First-principles data

| formula | space group | method | bulk modulus [GPa] |
|---|---|---|---|
| Zr3CS3 | P21/m | r2SCAN | 92 |
| Nb6RhPt5 | Immm | r2SCAN | 247 |
| Y6Ag5Sn | Immm | r2SCAN | 71 |
| V6RuIr5 | Cmmm | r2SCAN | 270 |
| BaNi2P3 | Cmcm | r2SCAN | 60 |
| La2ZnTi3O10 | I-4m2 | r2SCAN | 152 |
| CaMgAl | Imma | r2SCAN | 43 |
| V2Al5Ge5 | Cmcm | r2SCAN | 105 |
| Ir3S8 | R-3 | r2SCAN | 124 |
| AgIn(SO4)2 | R-3 | r2SCAN | 45 |
| Mn3Ni4Sn | R-3m | r2SCAN | 150 |
| YSc4S6 | Cmcm | r2SCAN | 89 |
| C22H18O6 | C2 | r²SCAN+rVV10 | 16 |
| Ni3Al9Si | P63/mmc | r2SCAN | 125 |
| ZrTi2Ge | Cmcm | r2SCAN | 126 |
| TaWB | Cmcm | r2SCAN | 309 |